When a C atom (bonded to 3 H and O) of intact adsorbed MeOH on bare RuAl(110) (coverage 1.00 per nm²) is calculated with PBEsol ΔSCF on r2SCAN+rVV10 geometries (remark: not checked against measurements), the core-level C 1s binding-energy shift (relative to C bonded to 3 H and O in gaseous MeOH, after adding the adsorbate-free surface's work function) is -1.24 eV. When a C atom (in CH3Cl3Ta; bonded to 3 H and Ta) of the adsorbed product of the step O-TaCl4* + AlMe3 → O-TaMeCl3* + AlMe2Cl (earlier: TaCl5 binds at O-H and loses Cl as HCl) on α-cristobalite SiO2(101) with 4.9 single silanols per nm² (coverage 0.61 per nm²) is calculated with r2SCAN ΔSCF on r2SCAN+rVV10 geometries (remark: not checked against measurements; the product may have lower forms), the C 1s BE shift from the vapor-phase AlMe3 value for C with bonds to 3 H and Al is 0.17 eV, the initial-state term of the carbon 1s core-level shift (CLS), taking carbon bonded to 3 H and Al in an isolated Al(CH₃)₃ molecule as zero is 1.23 eV and the final-state (screening) part of the C 1s shift (relative to C bonded to 3 H and Al in gaseous AlMe3) is -1.06 eV. When a C atom (in C14H17Ru; bonded to H, 2 C and Ru, and to Ru of the surface; one of 2 alike) of the adsorbed product of the step Ru(EtCp)2 → C14H17Ru* + H* (Ru(EtCp)2 dissociates at a C-H bond of an ethyl's CH3) on pristine Ru(0001) (adsorbate coverage of 0.99 per nm²) is calculated with r2SCAN ΔSCF on r2SCAN+rVV10 geometries (remark: not checked against measurements; the product may have lower forms), the C 1s core-level shift (CLS), vacuum-aligned by adding the adsorbate-free surface's work function, referenced to C bonded to H, 2 C and Ru in an isolated Ru(EtCp)2 molecule (heavy-neighbour distances 1.43, 1.43 and 2.18 Å) is 0.39 eV, the initial-state part of the C 1s shift (relative to C bonded to H, 2 C and Ru in gaseous Ru(EtCp)2, 1.43, 1.43 and 2.18 Å from its heavy neighbours, after adding the adsorbate-free surface's work function) is 2.50 eV and the final-state (screening) part of the C 1s shift (relative to C bonded to H, 2 C and Ru in gaseous Ru(EtCp)2, 1.43, 1.43 and 2.18 Å from its heavy neighbours, after adding the adsorbate-free surface's work function) is -2.11 eV. We ran HSE06 ΔSCF on r2SCAN+rVV10 geometries on a C atom (in C2H4O; bonded to H, O and C, and to O of the surface) of reacted MeCHO (bonded to the surface, from which H2O came loose) on amorphous Al2O3 with 7.2 OH per nm² (coverage 0.90 per nm²) (remark: not checked against measurements; one small patch, and a learned potential made the glass; the surface is metastable, as it has a lower form; other products may be lower) and found that its core-level C 1s binding-energy shift (relative to C bonded to H, O and C in gaseous MeCHO) is -1.36 eV.